PdCuAl2(110) (space group #225), 8.5 Å thick film by HSE06 (remark: doubtful: it includes the strain energy of another functional's geometry) -> surface energy 1.2 J/m2
V5Ge (space group Cmmm), (010) surface, 18.4 Å film by r2SCAN-L (remark: doubtful: it includes the strain energy of another functional's geometry) -> surface energy 3.0 J/m2
La2O3 (space group R-3c), (0001) surface, 5.1 Å film by r2SCAN+D4 -> surface energy 1.1 J/m2
Rb2PdSSe(100) (space group #36), 3.7 Å thick film by MS-PBEl (remark: doubtful: it includes the strain energy of another functional's geometry) -> surface energy 0.4 J/m2
SnPtO4(010) (space group #65), 13.2 Å thick film by LDA (remark: doubtful: it includes the strain energy of another functional's geometry) -> surface energy 1.3 J/m2
CaMg2S3(010) (space group #71), 13.5 Å thick film by r2SCAN -> surface energy 0.4 J/m2
Mg2Sc3Cu(110) (space group #123), 4.6 Å thick film by r2SCAN -> surface energy 1.1 J/m2
V3Ir(110) (space group #225), 6.3 Å thick film by PBEsol -> surface energy 3.1 J/m2
Ag6Al(001) (space group #12), 12.6 Å thick film by r2SCAN -> surface energy 1.1 J/m2
TiPdGe(11-20) (space group #186), 8.4 Å thick film by LDA (remark: doubtful: it includes the strain energy of another functional's geometry) -> surface energy 2.1 J/m2
ZnIn2GeN4(100) (space group #121), 9.5 Å thick film by PET-OMAD-S (machine-learned potential) -> surface energy 2.4 J/m2
SrS3(100) (space group #41), 16.9 Å thick film by PET-OMat-S (machine-learned potential) -> surface energy 0.3 J/m2
Cs2KI3(11-20) (space group #164), 7.9 Å thick film by HSE12s (remark: doubtful: it includes the strain energy of another functional's geometry) -> surface energy 0.2 J/m2
V2MoO6(100) (space group #136), 9.3 Å thick film by PBEsol -> surface energy 0.9 J/m2
Co2Ni2Cu (space group P-3m1), (10-10) surface, 6.4 Å film by EAM (force field) -> surface energy 2.2 J/m2
Ni(110), 12.2 Å thick film by EAM (force field) -> surface energy 2.0 J/m2; vs expt.: Ni (Fm-3m): mean surface energy 2.28 J/m² (crystal-vapor)